crystal  space group  theory  magnetic moment [Bohr magnetons per atom]
Co₃Al  No. 225  r²SCAN  1.2
TiNb₃  No. 123  r²SCAN  0.0
FePtPaO₆  No. 163  r²SCAN+U  0.0
LaCeCu2Bi2Sb2  P4mm  r²SCAN+rVV10  0.0
SrCuMg(PO₄)₂  No. 2  r²SCAN+U  0.0
ZnMnSe2  P3m1  r²SCAN  0.0
Ta₂NiPd₉  No. 123  r²SCAN  0.0
MnScIrO₆  No. 163  r²SCAN+U  0.1
In₆PuO₁₂  No. 148  r²SCAN+U  0.1
Rb₂NaUCl₈  No. 10  r²SCAN+U  0.1
Co₅PdPt₆  No. 65  r²SCAN  1.1
Fe2Ni6Ir  C2/m  r²SCAN  1.2